{"compound": "Zn5Se2Te3", "space_group": "Imm2", "system": "(100) surface, 6.3 Å film", "method": "r2SCAN", "electron affinity [eV]": 3.53}
{"compound": "Mg2Zn4In3GaO12", "space_group": "Pm, #6", "method": "MACE-MPA-0+D3(BJ) (machine-learned potential)", "Voigt–Reuss–Hill shear modulus [GPa]": 36.41, "Hill Young's modulus EH [GPa]": 99.60, "largest normal-mode wavenumber at the simulation cell's Brillouin-zone center [cm⁻¹]": 744.6, "mixing energy relative to MgZn2In2O6 and MgZn2Ga2O6 in the R3m structure [meV atom⁻¹]": 47.65, "Voigt-Reuss-Hill Poisson ratio ν_VRH": 0.368, "longitudinal sound speed in the polycrystalline material [km/s]": 5.636}
{"compound": "AlBiS2", "space_group": "P-1, #2", "method": "PBEsol", "cell volume per atom [Å3/atom]": 21.6}
{"compound": "Ag5F4Br", "space_group": "I4/m, #87", "method": "BEEF-vdW", "calculated band gap Eg [eV]": 0.22}
{"compound": "BaCaSb", "space_group": "P4/nmm, #129", "method": "r2SCAN", "E_form [eV atom⁻¹]": -1.01}
{"compound": "Cu2TeCl6", "space_group": "R-3, #148", "system": "freestanding sheet, 1 ML", "method": "LDA", "electron affinity [eV]": 4.57}
{"compound": "SrCu2Sn", "space_group": "P63/mmc, #194", "method": "PET-OMAD-S (machine-learned potential)", "cell volume per atom [Å3/atom]": 22.3}
{"compound": "(010)-oriented Ba2SnGe surface", "space_group": "Amm2, #38", "system": "10.3-Å-thick slab", "method": "HSE06", "remark": "doubtful: it includes the strain energy of another functional's geometry", "surface energy [J m-2]": 0.74}
{"compound": "LaIrGeN", "system": "(100) surface slab, roughly 10 angstroms thick, using the ordered phase's crystallographic axes", "method": "HSE06", "density of states N(E) averaged over approximately EF ± 0.2 eV [states/eV per atom]": 0.265}
{"compound": "GaAl4As3Sb2", "space_group": "I-4m2, #119", "system": "Sn_{Al} (site 1 of 2), 1/20 substitution", "method": "r2SCAN", "remark": "doubtful", "energy of substitution [eV]": 1.57}
{"compound": "FeNi14Si", "space_group": "P4/mmm, #123", "method": "SOGGA", "density of states N(E) averaged over approximately EF ± 0.4 eV [states/eV per atom]": 1.320, "spin polarization around the Fermi energy [%]": -46.61, "maximum site-projected spin moment [μ_B]": 2.755}
{"compound": "ZrTi5NbN7", "space_group": "Cm, #8", "system": "O_{N} (site 1 of 7), 1/21 substitution", "method": "PBEsol", "energy of substitution [eV]": -1.65}